DFT results

crystal; space group; theory; average distance between Cr and its 3 nearest neighbours [angstrom]
TaMoCr2C2; Pm; r²SCAN; 1.996